DFT results

ThMnOsGe2 in I-4m2 was studied in r²SCAN, where its V/N equals 18.3 Å^3/atom.
Within r²SCAN, Lu4In2O in #139 is found to have a shear elastic modulus of 48.8 GPa and an E of 121 GPa.